Calculated properties

Formula	Space group	System	Functional	Work function [eV]
ScRuB2	Pnma	(100) surface	r2SCAN meta-GGA	3.06
Zr2Ge	I4/mcm	(111) surface	r2SCAN meta-GGA	3.73
B2 FeCo	-	(211) facet	r2SCAN meta-GGA	4.14
Sr2CuO4	I4/mmm	(001) facet	r2SCAN meta-GGA	3.78